DFT results

NbWS3Se (P3m1), Cr atom occupying a Nb lattice site, substituted fraction x = 1/4 by PBE+D3(BJ) -> unit-cell parameter a 3.225 Å, c-axis lattice parameter 12.21 Å, average of the 6 shortest interatomic distances from the doping site 2.411 Å, relative change in volume per atom -1.679 %
AsVO4 (Cmcm) by LDA -> largest local magnetic moment (spin contribution) 1.999 Bohr magnetons
InN, Cd atom occupying an In lattice site, 25% Cd doping by GGA-PBEsol -> unit-cell parameter a 3.532 Å, c-axis lattice parameter 5.789 Å, average of the 4 shortest interatomic distances from the doping site 2.203 Å, relative change in volume per atom 0.894 %
PdSeS (P21/c), Sb atom occupying a S lattice site, substituted fraction x = 1/8 by SevenNet-l3i5 (machine-learned potential) (remark: doubtful: it includes the strain energy of another functional's geometry) -> energy of substitution 0.11 eV
MoAl5 (C2/c), Pb atom occupying an Al lattice site (next to 10 Al and 2 Mo), substituted fraction x = 1/30 by PET-MAD-S 1.6 (machine-learned potential) -> energy of substitution 2.56 eV
Si7C (P-43m), As atom occupying a C lattice site, substituted fraction x = 1/4 by PET-OMat-S (machine-learned potential) -> energy of substitution -1.44 eV
defect chalcopyrite CdGa2Se4, Au atom occupying a Cd lattice site, substituted fraction x = 1/5 by GGA-PBEsol (remark: doubtful) -> total spin magnetic moment of the cell 0.343 Bohr magnetons, largest local magnetic moment (spin contribution) 0.069 Bohr magnetons
ordered WGe0.5Si1.5, (010)-oriented slab, thickness ≈ 12 Å, indexed as {110} in the underlying tetragonal cell by GGA-PBE -> workfunction 4.34 eV
ordered Sc0.5Al0.5N (P3m1) by LDA -> calculated smallest direct gap 3.196 eV
NiCu2Al (R-3m), (11-20) surface, 6.5 Å film by r²SCAN -> density of states within about 0.2 eV of the Fermi energy 0.539 states/eV per atom
RuFeBr6 (R3), nanosheet, 2-layer slab by LDA (remark: doubtful) -> total magnetic moment per atom 0.44 Bohr magnetons per atom
ordered TlGaSe0.5S1.5 (Pma2) by GGA-PBE -> average electron effective mass 0.33 m_e